r²SCAN gives CaCo4Sb12 (Im-3) a states at Fermi level with spin-orbit coupling of 0.39 per eV per atom.
r²SCAN predicts that rhombohedral Y4MgAuZn2 (R-3m) has a reflectance (450 nm) of 52 %, a reflectance (550 nm) of 51 %, a reflectance (633 nm) of 49 % and a reflectance (650 nm) of 49 %.
r²SCAN predicts that monoclinic In3Ga2Sn4 (C2/c) has a resistivity times mean free path along worst axis of 30.0 ×10⁻¹⁶ Ω m².
r²SCAN predicts that tetragonal ZrRu2IrB (P4/mmm) has a unscreened plasma energy of free electrons of 4.09 eV, a least unscreened plasma energy over polarisations of 3.67 eV, a lowest plasmon of 13.92 eV, a sunlight absorbed by an opaque piece of 51 %, a daylight through a 10 nm film of 23 % and a width of hyperbolic range of 0.00 eV.
r²SCAN gives Mg2Ag3Au3 (Immm) (remark: elastically unstable) a density of 11.4 g/cm³.
r²SCAN predicts that trigonal KPtAtO6 (P312) has an electron effective mass of 3.00 electron masses.
r²SCAN shifted to the HSE06 gap predicts that Na2ScReO6 (R-3) has a refractive index at 589 nm (across c) of 2.46 and a refractive index at 589 nm (along c) of 2.49.
r²SCAN+rVV10 gives K2TlLaBr6 (R3) a mean Bader basin volume (K) of 22.2 Å³, a mean Bader basin volume (Tl) of 33.0 Å³, a mean Bader basin volume (La) of 22.0 Å³ and a mean Bader basin volume (Br) of 44.7 Å³.
r²SCAN predicts that hexagonal RbSc(SeO3)2 (P63mc) has an electron effective mass of 2.00 electron masses.
r²SCAN gives orthorhombic U2CoC2H (Immm) a permittivity at 633 nm (ε1) of 4.8 and a permittivity at 633 nm (ε2) of 15.
r²SCAN+rVV10 predicts that monoclinic KAgHfTe3 (P21/m) has a mean Bader charge (K) of 0.80 e, a mean Bader charge (Ag) of 0.03 e, a mean Bader charge (Hf) of 1.86 e and a mean Bader charge (Te) of -0.90 e.
r²SCAN+rVV10 gives Ba7Sb4O (C2/m) an electron effective mass of 1.10 electron masses.